Simulation summary

Cd₂Sb₂O₇ [C2/m] / GGA-PBE / mass per unit volume: 5.367 g cm⁻³ / mean NN distance: 1.980 angstrom / a: 6.670 angstrom / b: 9.927 angstrom / lattice constant c: 5.477 angstrom / lattice parameter β (conventional cell): 97.93 deg
CaMgNCl [I4̄m2] / r2SCAN meta-GGA / mass per unit volume: 2.759 g cm⁻³ / mean NN distance: 2.268 angstrom / a: 5.112 angstrom / lattice constant c: 10.49 angstrom / average of the 4 shortest interatomic distances from the Cl site: 2.600 angstrom
AlAs / GGA-PBE / mass per unit volume: 3.587 g cm⁻³ / mean NN distance: 2.484 angstrom / a: 5.736 angstrom / shortest interatomic distance involving Al: 2.484 angstrom [expt.: density 3.73 g/cm³ (300 K), a = 5.62 Å (zincblende, 298 K)]
AsSb [P4/mmm] / GGA-PBEsol / mass per unit volume: 6.706 g cm⁻³ / mean NN distance: 2.838 angstrom / a: 2.929 angstrom / lattice constant c: 5.677 angstrom / average of the 6 shortest interatomic distances from the As site: 2.899 angstrom [expt.: AsSb (allemontite, R-3m): density 6.277 g/cm³ (calculated from lattice constants, X-ray density)]
Ga₈P₃As₅ [R3m] / GGA-PBEsol / mass per unit volume: 4.909 g cm⁻³ / mean NN distance: 2.397 angstrom / a: 3.943 angstrom / lattice constant c: 77.26 angstrom / average of the 4 shortest interatomic distances from the Ga site: 2.415 angstrom
ZrSiO4 [P21/c] / GGA-PBEsol / mass per unit volume: 5.051 g cm⁻³ / mean NN distance: 1.825 angstrom / a: 5.310 angstrom / b: 4.573 angstrom / lattice constant c: 5.274 angstrom / lattice parameter β (conventional cell): 109.8 deg [expt.: ZrSiO4 (zircon, I41/amd): density 4.56 g/cm³ (theoretical density)]
Ba₃HfNb₂O₉ [P4/mmm] / r2SCAN meta-GGA / mass per unit volume: 7.279 g cm⁻³ / mean NN distance: 2.224 angstrom / a: 4.115 angstrom / lattice constant c: 12.40 angstrom / average of the 4 shortest interatomic distances from the Nb site: 2.051 angstrom
ZrSi₂C₃ [P6₃mc] / GGA-PBE / mass per unit volume: 4.096 g cm⁻³ / mean NN distance: 1.948 angstrom / a: 3.233 angstrom / lattice constant c: 16.43 angstrom / average of the 4 shortest interatomic distances from the Zr site: 2.145 angstrom
HfSn₃O₈ [P2/m] / GGA-PBE / mass per unit volume: 7.277 g cm⁻³ / mean NN distance: 2.089 angstrom / a: 4.840 angstrom / b: 3.228 angstrom / lattice constant c: 9.676 angstrom / lattice parameter β (conventional cell): 90.20 deg
B1 InN / GGA-PBEsol / mass per unit volume: 8.509 g cm⁻³ / mean NN distance: 2.325 angstrom / a: 4.650 angstrom / shortest interatomic distance involving In: 2.325 angstrom [expt.: InN (P63mc): density 6.81 g/cm³ (298 K)]
hexagonal CdS / GGA-PBE / mass per unit volume: 4.594 g cm⁻³ / mean NN distance: 2.568 angstrom / a: 4.200 angstrom / lattice constant c: 6.836 angstrom / average of the 4 shortest interatomic distances from the S site: 2.569 angstrom [expt.: density 4.82 g/cm³ (300 K), a = 4.135, c = 6.712 Å (wurtzite, 298 K, X-ray diffraction)]
Lu₂Pd₂Sn [P4/mbm] / r2SCAN meta-GGA / mass per unit volume: 10.84 g cm⁻³ / mean NN distance: 2.826 angstrom / a: 7.590 angstrom / lattice constant c: 3.623 angstrom / average of the 14 shortest interatomic distances from the Sn site: 3.283 angstrom
Ta₂Si [Fm3̄m] / GGA-PBE / mass per unit volume: 11.72 g cm⁻³ / mean NN distance: 2.618 angstrom / a: 6.046 angstrom / average of the 3 shortest interatomic distances from the Ta site: 2.618 angstrom [expt.: Ta2Si (I4/mcm): density 13.54 g/cm³ (X-ray)]
RhCu₃ [R3̄m] / GGA-PBE / mass per unit volume: 9.657 g cm⁻³ / mean NN distance: 2.568 angstrom / a: 2.630 angstrom / lattice constant c: 25.27 angstrom / average of the 12 shortest interatomic distances from the Rh site: 2.638 angstrom
SnO₂ [P3₁21] / GGA-PBEsol / mass per unit volume: 5.068 g cm⁻³ / mean NN distance: 1.956 angstrom / a: 5.230 angstrom / lattice constant c: 6.254 angstrom / average of the 4 shortest interatomic distances from the Sn site: 1.961 angstrom [expt.: SnO2 (P42/mnm): density 6.99 g/cm³]
MgHg₂S₂Se [P3m1] / GGA-PBEsol / mass per unit volume: 6.133 g cm⁻³ / mean NN distance: 2.532 angstrom / a: 4.177 angstrom / lattice constant c: 10.19 angstrom / average of the 4 shortest interatomic distances from the Hg site: 2.579 angstrom
In [R-3m] / GGA-PBE / mass per unit volume: 6.824 g cm⁻³ / mean NN distance: 3.238 angstrom / a: 3.608 angstrom / average of the 3 shortest interatomic distances from the In site: 3.238 angstrom [expt.: In (face-centred tetragonal, I4/mmm): density 7.31 g/cm³ (293 K)]
NiSi [Fm3̄m] / GGA-PBE / mass per unit volume: 5.409 g cm⁻³ / mean NN distance: 2.370 angstrom / a: 4.741 angstrom / shortest interatomic distance involving Ni: 2.370 angstrom [expt.: NiSi (orthorhombic, Pnma): density 5.97 g/cm³ (calculated from X-ray lattice constants)]
Al2TaVO8 [Cm] / GGA-PBEsol / mass per unit volume: 5.093 g cm⁻³ / mean NN distance: 1.801 angstrom / a: 12.00 angstrom / b: 3.697 angstrom / lattice constant c: 6.393 angstrom / lattice parameter β (conventional cell): 108.0 deg
Pb2RuSnO6 [P4/mmm] / GGA-PBE / mass per unit volume: 9.076 g cm⁻³ / mean NN distance: 2.179 angstrom / a: 4.023 angstrom / lattice constant c: 8.255 angstrom / average of the 6 shortest interatomic distances from the Ru site: 2.015 angstrom
Cd₄S₂TeSe [P4mm] / rVV10 / mass per unit volume: 5.891 g cm⁻³ / mean NN distance: 2.676 angstrom / a: 3.914 angstrom / lattice constant c: 13.25 angstrom
6H-ZnS [P63mc], started as P63mc (form 2) / GGA-PBE / mass per unit volume: 4.019 g cm⁻³ / mean NN distance: 2.355 angstrom / a: 3.845 angstrom / lattice constant c: 18.86 angstrom / shortest interatomic distance involving Zn: 2.355 angstrom [expt.: density 4.099 g/cm³ (6H), a = 3.821, c = 18.73 Å (6H)]
SiGe [P3m1] / r2SCAN meta-GGA / mass per unit volume: 3.927 g cm⁻³ / mean NN distance: 2.398 angstrom / a: 3.914 angstrom / lattice constant c: 60.99 angstrom / average of the 4 shortest interatomic distances from the Ge site: 2.400 angstrom
Cs₂FeCdGe₆N₆ [Fm3̄m] / GGA-PBE / mass per unit volume: 3.205 g cm⁻³ / a: 12.55 angstrom
ScB5N6 [P-62m] / PBE+D3(BJ) / mass per unit volume: 2.684 g cm⁻³ / mean NN distance: 1.508 angstrom / a: 4.624 angstrom / lattice constant c: 6.116 angstrom / average of the 3 shortest interatomic distances from the Sc site: 1.951 angstrom
ZnIn₂S₄ [Fmm2] / r2SCAN meta-GGA / mass per unit volume: 4.138 g cm⁻³ / mean NN distance: 2.380 angstrom [expt.: ZnIn2S4 ((III)a layered polytype, R3m): density 4.38 g/cm³]
V₂O₃ [Pnma] / GGA-PBE / mass per unit volume: 5.270 g cm⁻³ / mean NN distance: 2.010 angstrom / a: 7.241 angstrom / b: 2.731 angstrom / lattice constant c: 9.552 angstrom / average of the 7 shortest interatomic distances from the V site: 2.106 angstrom [expt.: V2O3 (corundum, R-3c): density 4.87 g/cm³ (given as specific gravity)]
HfPt₅ [F4̄3m] / GGA-PBE / mass per unit volume: 18.91 g cm⁻³ / mean NN distance: 2.762 angstrom / a: 7.401 angstrom / average distance from the Pt site to its first coordination shell: 2.811 angstrom
KInBr₂ [P3̄m1] / r2SCAN meta-GGA / mass per unit volume: 3.572 g cm⁻³ / mean NN distance: 3.309 angstrom / a: 4.572 angstrom / lattice constant c: 8.057 angstrom / average of the 6 shortest interatomic distances from the In site: 3.344 angstrom
Pb2ZnSSe2 [I-4m2] / GGA-PBE / mass per unit volume: 5.649 g cm⁻³ / mean NN distance: 2.698 angstrom / a: 4.391 angstrom / lattice constant c: 20.43 angstrom / average of the 4 shortest interatomic distances from the Pb site: 2.912 angstrom
Ba2FeI6 [Fm-3m] / DFT-LDA (remark: doubtful) / mass per unit volume: 5.880 g cm⁻³ / mean NN distance: 2.935 angstrom / a: 10.72 angstrom / average of the 12 shortest interatomic distances from the Ba site: 3.792 angstrom
gamma-Si₃N₄ [Fd3̄m], ε_biax = +0.5% in the (001) plane / GGA-PBE / mass per unit volume: 3.920 g cm⁻³ / mean NN distance: 1.818 angstrom / minimum distance from Si to its nearest neighbors: 1.791 angstrom / maximum first-shell Si–neighbour separation r_max: 1.898 angstrom / perpendicular strain ε⊥ along the (001) normal: -0.355 % [expt.: unstrained Si3N4 (γ, spinel, Fd-3m): density 4.03 g/cm³]